{"compound": "β-Si3N4", "space_group": "P63/m", "system": "Re on Si's site, net spin 2 μB at charge +1 and 1 μB at charge 0", "method": "r2SCAN", "remark": "this method missed its lab check", "charge-state transition level (+/0) referenced to the VBM [eV]": 1.71, "charge-state transition level (+/0) under the CBM [eV]": 3.28}
{"compound": "gas-phase ion-pair formation e⁻ + InCl(NMe2)2 → InCl(NMe2)⁺ (as loosely held pieces) + NMe2⁻ + e⁻", "method": "B2GP-PLYP-D3(BJ)//ωB97X-D3(BJ)", "remark": "not checked against measurements", "minimum energy thermochemically required for the reaction at 0 K [eV]": 7.02}
{"compound": "Cu (copper)", "space_group": "#225", "system": "adsorbed H* on the (100) facet, unreconstructed, with the step along [011], on the vicinal (9 -1 1) surface with terraces 11.4 Å wide, one H per 7.6 Å of step, with H in the terrace's middle, bonded to 2 Cu of the terrace", "method": "PBEsol", "height relative to the unrelaxed terrace [Å]": 1.08, "shortest hydrogen-copper distance [Å]": 1.63}
{"compound": "P occupying a Sc site at the coincidence-site-lattice Σ3 (112)[1-10] symmetric tilt boundary in L1_2 Al3Sc", "system": "one solute atom per 1.64 nm²", "method": "RPBE", "remark": "not checked against measurements; the solute relaxes over 1 Å off that site", "E_seg,min (from a substitutional site in bulk Al3Sc, negative if bound) [eV]": -1.70}
{"compound": "c-indium(III) oxide", "system": "(N_O + Si_In) complex, charge +1, spin 1/2, on the In site with 6 O at a mean 2.19 Å, about C1 symmetry, nucleus: In with 1 N at 2.08 Å and 5 O at 2.16 to 2.48 Å, 2.08 Å from the atom with the most spin", "method": "r2SCAN on HSE06 geometries", "remark": "this charge is never the stable one; the isotropic part lacks core polarization", "indium-115 isotropic HFC constant [MHz]": -265, "¹¹⁵In dipolar hyperfine coupling T (A∥ = A_iso + 2T) [MHz]": -3.68}
{"compound": "reaction SiN(CH3)2* → N(CH3)2* + Si* on Si-terminated TiSi(210) (axes b < c < a)", "method": "optB88-vdW//rev-vdW-DF2", "remark": "the same calculation in rev-vdW-DF2 missed its lab check", "Ea from the adsorbed reactant [eV]": 0.84}
{"compound": "SiBr4/α-Al2O3(0001) adsorption system, bare surface", "system": "coverage 0.73 per nm², intact", "method": "r2SCAN+rVV10", "remark": "at best metastable, as a reacted form is lower in r2SCAN+rVV10", "shortest bond from adsorbate Br to surface Al [Å]": 2.91, "largest Br-Si bond length change upon adsorption [Å]": 0.015}
{"compound": "Sc-substituted GaN in the layered hexagonal phase, kept flat, with Sc at 16.7% cation-site occupancy", "system": "clamped to the wurtzite phase's (0001) plane at +3% biaxial strain, one quasi-random Ga40Sc8N48 cell", "method": "PBEsol", "remark": "not checked against measurements", "a-axis length [Å]": 3.335, "lattice constant c [Å]": 4.703}
{"compound": "Ba-doped m-HfO2 (P21/c), 3.12 cat% Ba, with 1.56% compensating O vacancies", "system": "clamped to the polar phase's (111) plane at -2% biaxial strain, in its own lowest orientation, one quasi-random Hf31BaO63 cell", "method": "HSE06 on r2SCAN+rVV10 geometries", "remark": "not checked against measurements; the monoclinic phase is strongly distorted", "ΔE relative to the polar Pca2_1 film [meV per formula unit]": -14.0}
{"compound": "isolated neutral Xe–Os diatomic system", "system": "lowest electronic state found, head-on collision, by centre-of-mass energy", "method": "scalar-relativistic MP2", "remark": "not checked against measurements", "classical turning point at 300 eV [Å]": 1.023, "classical turning point at 1000 eV [Å]": 0.765, "classical turning point at 3000 eV [Å]": 0.563}
{"compound": "amorphous InGaZnO4 cooled from the melt at 270 K/ps", "system": "Ga atom (bonded to 5 O at 1.89 to 2.06 Å), defect-free, quenched sample 2", "method": "LAK on r2SCAN geometries", "remark": "such values missed their lab check; a learned potential made the glass", "C_Q(⁷¹Ga) [MHz]": -20.9}
{"compound": "a-SiO2 (4.1 OH/nm²)", "system": "reaction C4H10O3P* + H2O → BuPO3H2 + OH* at a full inhibitor layer of butylphosphonic acid (bound by BuPO3H2 + OH* → PC4H10O3* + H2O; 3.4 per nm²), 1.45 nm² cell, gas at 10 Pa", "method": "transition-state theory on rev-vdW-DF2//r2SCAN+rVV10", "remark": "r2SCAN+rVV10 missed its lab check on layers' densities and losses; one patch of a glass that a learned potential made; the slab has a lower form", "Arrhenius activation energy for desorption of the gaseous product at 250 °C [eV]": 0.91, "decadic logarithm of the rate constant for release of the gaseous product from the surface in s⁻¹ at 250 °C": 11.0}
{"compound": "amorphous 2:2:1 indium-gallium-zinc oxide", "system": "Ga atom (bonded to 4 O; 2.97 Å from the defect) at interstitial H (charge +1; as a hydroxyl; nearest metals Zn at 2.4 Å, Zn at 2.6 Å, In at 2.7 Å, In at 2.7 Å and In at 2.8 Å)", "method": "r2SCAN", "remark": "not checked against measurements; a learned potential made the glass; without the cell's charged background, about 0.2 eV higher per unit of positive charge; with the core hole its sign may differ", "initial-state chemical shift of the Ga 1s binding energy from its mean in the defect-free film [eV]": 0.25, "change in the atom's initial-state Ga 1s binding energy on introducing the defect [eV]": 0.02}
{"compound": "vitreous GeO2", "system": "reaction Ge-O + H2O → Ge-OH + H-O of one molecule with one Ge-O bond, lowest found in a search over such bonds", "method": "rev-vdW-DF2 on r2SCAN+rVV10 geometries", "remark": "barely checked against measurements; a learned potential made the glass; probably about 0.2 eV too low, to judge by coupled cluster on molecules", "energy of the transition state with respect to the separated reactants (free molecule and glass) [eV]": -0.04}
{"compound": "•Si≡O3 defect near the interface of SiO2 on Si-strained Si0.75Ge0.25(001)", "system": "3.6 Å into the amorphous SiO2 from interface 2, total charge 0, reaction: Si• + HCl → Si-Cl + H", "method": "RPBE", "remark": "one path at one site in one model; the released atom ends up bonded, not free; an end point may not be fully relaxed; more than one step, with one saddle converged; not checked against measurements", "backward barrier [eV]": 1.55}
{"compound": "the gas-phase reaction SeH2 + NH3 → SeH(NH2) + H2", "method": "CCSD(T)//PBE0-D3(BJ)", "remark": "not checked against measurements; the barrier from the reactants' complex may be much higher", "single-step enthalpy barrier at 298 K from separated reactants [kJ/mol]": 312.6}
{"compound": "gaseous TiCl4(OMe2)⁻", "system": "doublet, anion of: tetrachloro(dimethyl ether)titanium", "method": "ωB97X-D3(BJ)", "zero-point vibrational energy (ZPVE) [eV]": 2.383}
{"compound": "an isolated pair of neutral Zr and La atoms", "system": "lowest electronic state found, relative to the separate atoms", "method": "scalar-relativistic LDA", "remark": "not checked against measurements", "pair interaction energy at an interatomic distance of 1.4 Å [eV]": 46.32, "pair interaction energy at an interatomic distance of 1.5 Å [eV]": 28.65, "pair interaction energy at an interatomic distance of 1.6 Å [eV]": 16.90, "pair interaction energy at an interatomic distance of 1.8 Å [eV]": 3.573, "pair interaction energy at an interatomic distance of 2 Å [eV]": -2.030, "pair interaction energy at an interatomic distance of 2.2 Å [eV]": -3.912}
{"compound": "single Co atom adsorbed on Ru(0001) with 1/4 of the top-layer Ru atoms replaced by Co", "method": "transition-state theory on r2SCAN+rVV10 with PBEsol's prefactor", "remark": "not checked against measurements; the added element's arrangement is assumed", "surface-diffusion hop rate per path, lowest-barrier direction, 25 °C [s⁻¹]": 3.9e+07, "surface-diffusion hop rate per path, lowest-barrier direction, 100 °C [s⁻¹]": 3.8e+08, "surface-diffusion hop rate per path, lowest-barrier direction, 250 °C [s⁻¹]": 5e+09, "surface-diffusion hop rate per path, lowest-barrier direction, 400 °C [s⁻¹]": 2.1e+10}
{"compound": "the reaction Al(CH3)* + H* → Al* + CH4* on Al/Ir-terminated IrAl(110)", "method": "harmonic transition-state theory on optB88-vdW//rev-vdW-DF2", "remark": "the same calculation in rev-vdW-DF2 missed its lab check on barriers", "log10(kf/s⁻¹) at 200 °C, per site at unit coverages": -9.5, "log10(kf/s⁻¹) at 300 °C, per site at unit coverages": -5.7, "log10(kf/s⁻¹) at 400 °C, per site at unit coverages": -3.1, "log10 of the reverse rate constant in s⁻¹ at 300 °C, per site at unit coverages": 1.7}
{"compound": "AlY3C3", "space_group": "#51", "system": "r2SCAN structure, axes b < a < c", "method": "LAK + Boltzmann transport with a constant relaxation time", "remark": "the same calculation in r2SCAN missed its lab check on Hall coefficients for a constant mean free path; without dispersion, so weakly bound layers or chains may lie too far apart; the mean Hall coefficient's sign depends on the scattering that is assumed; so anisotropic that a polycrystal's value can lie far from the mean", "initial slope dρ_H/dB of the ordinary Hall resistivity for B ∥ a at 295 K (negative if electron-like) [×10⁻¹⁰ m³/C]": 0.785, "low-field ordinary Hall constant at 295 K for a field applied along the b direction (positive if hole-like) [×10⁻¹⁰ m³/C]": -4.39, "ordinary Hall coefficient R0 in the low-field limit (T = 295 K, H ∥ c, negative for electrons) [×10⁻¹⁰ m³/C]": -0.028, "orientationally averaged weak-field ordinary Hall coefficient at 295 K [×10⁻¹⁰ m³/C]": -1.21}
{"compound": "aqueous Si–N bond cleavage by HF at a SiH-NH corner site of the Si4(NH)6 cage model of silicon nitride (other corners H-terminated)", "system": "3 further explicit waters, etchant at 1 mol/L, associative path", "method": "LC-ωPBE-D3(BJ)/SMD//B3LYP-D4", "remark": "this method missed its lab check; ωB97M-V's Si-N barriers are far below those from measured etch rates", "Gibbs free energy of activation ΔG‡ at 25 °C for the greatest climb from the reactants or any previously reached minimum [kJ/mol]": 16.8, "common logarithm of the transition-state theory (TST) rate per bond per second in 1 molar etchant at 25 °C": 9.8}
{"compound": "aqueous cleavage of the Ge-O bond of Ge(OH)3-OH by H2O2 (keeping its O-O bond)", "system": "3 further explicit waters, etchant at 1 mol/L, associative path", "method": "ωB97M-V/SMD//B3LYP-D4", "remark": "this method missed its lab check", "ΔE_elec of the reactant complex vs. separated reactants [kJ/mol]": -44.7, "electronic energy of the first saddle point (Ge–O bond making with 2 H transfers) relative to the separated-reactant asymptote [kJ/mol]": 12.3, "electronic energy of formation of the first intermediate (adduct) from the isolated reactants [kJ/mol]": -12.3, "electronic energy of TS2 (H transfer) relative to the separated reactants [kJ/mol]": -12.8, "electronic energy of the adduct intermediate IM2 with respect to the separated reactants [kJ/mol]": -27.1, "electronic energy of the third transition state (Ge–O bond breaking) with respect to the separated reactants [kJ/mol]": -15.4}
{"compound": "interstitial O in a stack of amorphous HfO2 between TiN(001) electrodes with 5.2 more O per nm²", "system": "4.3 Å from the electrode's outer plane at interface 1, in the amorphous HfO2, 8.6×10¹³ per cm²", "method": "HSE06", "remark": "one site in one model; includes a wider rearrangement of the stack; another form of the defect shifts it differently; only its sign was checked against measurements", "change in n-type Schottky barrier height, ΔSBH_n (positive with rising EWF) [eV]": 0.51}
{"compound": "Cl transfer to the surface (MoO2Cl2* → MoO2Cl* + Cl*) on the Si-terminated (112) slab of tetragonal MoSi2 with a preadsorbed O layer of 12.1 atoms nm⁻²", "system": "1.24 nm² cell", "method": "rev-vdW-DF2", "remark": "this method missed its lab check on clean surfaces' barriers; the layer has a lower arrangement that the search missed; the saddle has no imaginary mode on a rigid slab; the surface itself rearranges; the layer rearranges into a higher form than its reference, and a lower one may exist; may include a further rebuilding of the surface; DFT didn't follow the whole path", "transition-state energy referenced to the vapor-phase reactant [eV]": 1.15}
{"compound": "the reaction IrCp(CO)2* → Ir(CO)2* + (Cp)* on Si-terminated IrSi(011) (axes b < a < c)", "method": "harmonic transition-state theory on r2SCAN+rVV10//rev-vdW-DF2", "remark": "the same calculation in rev-vdW-DF2 missed its lab check on barriers", "log10 k_fwd (s⁻¹) at 200 °C": 12.2, "log10 k_fwd (s⁻¹) at 300 °C": 12.4, "log10 k_fwd (s⁻¹) at 400 °C": 12.6, "log10 of the reverse rate constant in s⁻¹ at 300 °C, per site at unit coverages": 2.6, "reactive sticking coefficient at 300 °C (log10)": 0.0}
{"compound": "CH3/CoSi2(111) adlayer system with Si termination", "system": "1.12 nm² cell", "method": "r2SCAN+rVV10//rev-vdW-DF2", "remark": "not checked against measurements; the surface itself rearranges; the thin slab's top layer has slid", "mean adsorption energy per adsorbate at 8.1 per nm² (negative values mean binding) [eV]": -2.48, "mean adsorption energy per adsorbate at 9.0 per nm² (negative values mean binding) [eV]": -2.25, "mean adsorption energy per adsorbate at 9.9 per nm² (negative values mean binding) [eV]": -2.06}
{"compound": "the aqueous equilibrium [Cu(C6H5O2)(H2O)3]⁺ ⇌ [Cu(C6H4O2)(H2O)2] + H2O + H⁺", "system": "ligand, in any protonation state: catecholate", "method": "ωB97M-V/SMD//B3LYP-D4 with no outer waters and a literature proton hydration energy", "remark": "this method missed its lab check; the method's mean absolute error on like measurements is 4.1 log units; a ligand is largely a radical, so the oxidation state is only formal", "pKa (25 °C)": 4.3, "standard Gibbs free energy of reaction at 25 °C [kJ/mol]": 24.5}
{"compound": "amorphous indium gallium oxide with an atomic In:Ga ratio of 1:1", "system": "O atom (bonded to 2 In and 1 Ga; to 3 In and 1 Ga without the defect; 2.29 Å from the defect) at an O vacancy holding one H (charge +1; as H on metal; the missing O was bonded to 3 In; nearest metals In at 2.0 Å, In at 2.2 Å, In at 2.5 Å, Ga at 3.4 Å and In at 3.4 Å)", "method": "r2SCAN", "remark": "not checked against measurements; a learned potential made the glass; without the cell's charged background, about 0.2 eV higher per unit of positive charge; with the core hole its sign may differ", "initial-state chemical shift of the O 1s binding energy from its mean in the defect-free film [eV]": 0.17, "change in the atom's initial-state O 1s binding energy on introducing the defect [eV]": 0.23}
{"compound": "the reaction Ta(CH3C(CH2)CH3)Br4* → TaBr4* + CH3C(CH2)CH3* on Al-terminated Al3Ta(110)", "method": "rev-vdW-DF2", "Ta-C bond length in the transition state (breaking bond) [Å]": 2.41, "ν_imag of the transition state (magnitude, slab frozen) [cm^-1]": 76, "Q_ads^TS (Bader, net) [e]": -1.61, "ΔE_ZPE‡ for the forward reaction [eV]": 0.06}
{"compound": "amorphous In-Ga oxide (In:Ga = 2:1)", "system": "Ga atom (bonded to 5 O; 2.57 Å from the defect) at interstitial H (charge -1; as H on metal; nearest metals In at 1.9 Å, In at 1.9 Å, Ga at 2.5 Å, Ga at 2.6 Å and In at 3.2 Å)", "method": "r2SCAN", "remark": "not checked against measurements; a learned potential made the glass; usually not the lowest form at this charge; includes a lasting rearrangement of the glass; without the cell's charged background, about 0.2 eV higher per unit of positive charge; with the core hole its sign may differ", "initial-state chemical shift of the Ga 1s binding energy from its mean in the defect-free film [eV]": -0.29, "change in the atom's initial-state Ga 1s binding energy on introducing the defect [eV]": -0.21}
{"compound": "gas-phase dissociative ionization e⁻ + Mo(OEt) → Mo + OEt⁺ (rearranged) + 2 e⁻", "method": "CCSD(T)//ωB97X-D3(BJ)", "remark": "not checked against measurements", "minimum energy thermochemically required for the reaction at 0 K [eV]": 9.38}